DFT results

4H-SiC (P63mc) with O on 1.56% of the C sites (7.6×10²⁰ cm⁻³) (periodic array of neutral dopants, site beside 4 Si (quasi-cubic), at the undoped r2SCAN lattice, site symmetry m) was studied in DFT (r2SCAN) (remark: not checked against measurements; another form is close in energy, and other methods may prefer it), where its average O nearest-neighbor distance equals 2.038 Å, its length of the shortest bond to oxygen equals 1.676 Å, its longest O nearest-neighbor bond length equals 2.399 Å, its displacement of the O atom from its ideal lattice site equals 0.71 Å, its average first-nearest-neighbor (1NN) distance at the host site prior to substitution equals 1.887 Å and its direction-averaged linear strain of the lattice at zero stress equals 0.071 %.